DFT results

A W-on-vanadium substitution (4-fold site) in triclinic V₄MgO₁₀ (space group P1̄, no. 2) (1 of 8 replaced) was studied in r2SCAN+rVV10, where its total magnetization of the cell equals 5 Bohr magnetons and its largest on-site spin moment equals 1.174 Bohr magnetons.

A Mn-on-Ga substitution (site 1 of 2) in hexagonal Ga₂S₃ (1 of 12 replaced) was studied in DFT-r2SCAN, where its total magnetization of the cell equals 4 Bohr magnetons and its largest on-site spin moment equals 4.062 Bohr magnetons.

A Si-on-Bi substitution in a sheet of BiSrSe₂F (1 of 4 replaced) was studied in r2SCAN+rVV10, where its total magnetization of the cell equals 1 Bohr magnetons and its largest on-site spin moment equals 0.278 Bohr magnetons.

As substituting for Se (site 4 of 6) in Cd5HgSe6 (space group Cm) (1 in 18) was studied in DFT-r2SCAN (remark: doubtful), where its total magnetization of the cell equals 0.499 Bohr magnetons and its largest on-site spin moment equals 0.147 Bohr magnetons.

A Pt-on-Cu substitution in cubic CuBC₄N₄ (space group P4̄3m, no. 215) (1 of 4 replaced) was studied in HLE17, where its total magnetization of the cell equals 1 Bohr magnetons and its largest on-site spin moment equals 0.773 Bohr magnetons.

Within DFT-r2SCAN, a Sb-on-S substitution in tetragonal TiCu₂Ag₂S₄ (space group I4̄2m, no. 121) (1 of 16 replaced) (remark: doubtful) is found to have a total magnetization of the cell of 0.333 Bohr magnetons and a largest on-site spin moment of 0.056 Bohr magnetons.

A neutral H vacancy in orthorhombic AlCsH₂ (space group Cmcm, no. 63) (simulation box of 64 atoms) was studied in DFT-PBEsol, where its total magnetization of the cell equals 1 Bohr magnetons and its largest on-site spin moment equals 0.044 Bohr magnetons.

Within BEEF-vdW, a Pb-on-Al substitution (next to 1 In and 3 Se) in trigonal AlGa₂InSe₄ (space group P3m1, no. 156) (1 of 6 replaced) (remark: doubtful) is found to have a total magnetization of the cell of 0.194 Bohr magnetons and a largest on-site spin moment of 0.024 Bohr magnetons.

An I-on-Se substitution in hexagonal W₃Se₂Te₄ (space group P6̄m2, no. 187) (1 of 8 replaced) was studied in rVV10 (remark: doubtful), where its total magnetization of the cell equals 0.089 Bohr magnetons and its largest on-site spin moment equals 0.023 Bohr magnetons.

A neutral Mn-on-Nb antisite defect in hexagonal IrMn₃Nb₂ (space group P6₃/mmc, no. 194) (simulation box of 36 atoms) was studied in TM (remark: doubtful: the moment doesn't fit the electron count, so bands are partly filled on this k-mesh), where its total magnetization of the cell equals 2.193 Bohr magnetons and its largest on-site spin moment equals 3.339 Bohr magnetons.

Within HLE16, a Fe-on-Ge substitution (site 3 of 3) in CaGeO₃ wollastonite (space group P1̄, no. 2) (1 of 6 replaced) is found to have a total magnetization of the cell of 4.003 Bohr magnetons and a largest on-site spin moment of 3.291 Bohr magnetons.

Within DFT-PBEsol, a neutral Y vacancy in YZnAsO (space group R-3m) (32-atom cell) (remark: doubtful) is found to have a total magnetization of the cell of 0.187 Bohr magnetons and a largest on-site spin moment of 0.013 Bohr magnetons.

Within r2SCAN+D3(BJ), a Cl-on-Se substitution in monoclinic NbSeI₃ (space group C2/c, no. 15) (1 of 8 replaced) is found to have a total magnetization of the cell of 1 Bohr magnetons and a largest on-site spin moment of 0.410 Bohr magnetons.

An Er-on-Y substitution in rhombohedral RhYH₆ (space group R3̄m, no. 166) (1 of 4 replaced) was studied in BLYP+U+SOC (remark: doubtful), where its total magnetization of the cell equals 2.89 Bohr magnetons, its largest on-site spin moment equals 2.860 Bohr magnetons and its maximum absolute local orbital moment equals 1.981 Bohr magnetons.

A neutral Sr vacancy (site 2 of 2) in rhombohedral BiSrO₃ (space group R3, no. 146) (simulation box of 30 atoms) was studied in TM (remark: doubtful: the moment doesn't fit the electron count, so bands are partly filled on this k-mesh), where its total magnetization of the cell equals 0.875 Bohr magnetons and its largest on-site spin moment equals 0.124 Bohr magnetons.

A Mg-on-Si substitution (site 1 of 2) in α-Si₃N₄ (1 of 12 replaced) was studied in r2SCAN+D3(BJ), where its total magnetization of the cell equals 2 Bohr magnetons and its largest on-site spin moment equals 0.415 Bohr magnetons.

Within AM05, Ba substituting for Rb in RbNaMg2P2 (space group P4mm) (1 in 8) (remark: doubtful) is found to have a total magnetization of the cell of 0.497 Bohr magnetons and a largest on-site spin moment of 0.092 Bohr magnetons.

Within r2SCAN+rVV10, As substituting for Te (next to 4 Cd) in PbCd3Se2Te2 (space group Cm) (1 in 8) (remark: doubtful) is found to have a total magnetization of the cell of 0.101 Bohr magnetons and a largest on-site spin moment of 0.008 Bohr magnetons.

Within DFT-HSE06, orthorhombic Hg₂Cd₆PS₇ (space group Cmm2, no. 35) (dopant pair: middle) (remark: doubtful) is found to have a total magnetization of the cell of 2 Bohr magnetons.

Within HSEsol, a neutral H interstitial in Ga2Al2PAs3 (space group Pmm2) (32-atom cell) (remark: doubtful) is found to have a total magnetization of the cell of 0.500 Bohr magnetons and a largest on-site spin moment of 0.048 Bohr magnetons.

Neutral interstitial Cs in tetragonal Cs₅HF₄ (space group I4/m, no. 87) (simulation box of 30 atoms) was studied in DFT-PBEsol, where its total magnetization of the cell equals 1 Bohr magnetons and its largest on-site spin moment equals 0.034 Bohr magnetons.

An Au-on-Mn substitution in monoclinic Mn₂SrF₆ (space group C2/m, no. 12) (1 of 8 replaced) was studied in DFT-PBEsol (remark: not the ground state), where its total magnetization of the cell equals 34 Bohr magnetons and its largest on-site spin moment equals 4.227 Bohr magnetons.

Within HLE17, a Te-on-I substitution in orthorhombic PtBr₂I₂ (space group Cmmm, no. 65) (1 of 10 replaced) is found to have a total magnetization of the cell of 0.999 Bohr magnetons and a largest on-site spin moment of 0.573 Bohr magnetons.

Within HSE06+D3(BJ), a Sb-on-Se substitution (site 2 of 2) in hexagonal ZrSe₂ (space group P6₃mc, no. 186) (1 of 16 replaced) (remark: doubtful) is found to have a total magnetization of the cell of 0.000 Bohr magnetons and a largest on-site spin moment of 0.001 Bohr magnetons.

Within r2SCAN+D3(BJ)-ATM, a P-on-O substitution (site 2 of 2) in orthorhombic ZrSrO₃ (space group Pnma, no. 62) (8.33% P substitution) is found to have a total magnetization of the cell of 1 Bohr magnetons and a largest on-site spin moment of 0.529 Bohr magnetons.

Within DFT-PBEsol, Te substituting for Zn (site 1 of 2) in Zn3V2O8 (space group Cmce) (1 in 6) is found to have a total magnetization of the cell of 1.954 Bohr magnetons and a largest on-site spin moment of 0.543 Bohr magnetons.

Neutral interstitial I in rhombohedral InTlSr₂I₆ (space group R3, no. 146) (simulation box of 30 atoms) was studied in DFT-PBEsol, where its total magnetization of the cell equals 0.983 Bohr magnetons and its largest on-site spin moment equals 0.271 Bohr magnetons.

Within rVV10, a neutral O vacancy (site 2 of 2) in monoclinic CuP₂O₄H₄ (space group P2₁/c, no. 14) (simulation box of 44 atoms) is found to have a total magnetization of the cell of 4 Bohr magnetons and a largest on-site spin moment of 0.660 Bohr magnetons.

An In-on-Pb substitution in orthorhombic PbRb₂Te₂ (space group Ibam, no. 72) (1 of 6 replaced) was studied in HLE16, where its total magnetization of the cell equals 1.002 Bohr magnetons and its largest on-site spin moment equals 0.240 Bohr magnetons.

Bi substituting for Ca in K2NiF4-type Ca2SiO4 (space group I4/mmm) (1 in 18) was studied in DFT-r2SCAN, where its total magnetization of the cell equals 1 Bohr magnetons.

Within SOGGA, Pt substituting for Rh in BaRhSbO6 (space group P312) (1 in 6) is found to have a total magnetization of the cell of 11 Bohr magnetons and a largest on-site spin moment of 1.076 Bohr magnetons.

Within DFT-HSE06, a neutral La-on-Na antisite defect (site 2 of 2) in rhombohedral LaNa₂KCl₆ (space group R3, no. 146) (simulation box of 30 atoms) (remark: doubtful) is found to have a total magnetization of the cell of 2 Bohr magnetons and a largest on-site spin moment of 0.477 Bohr magnetons.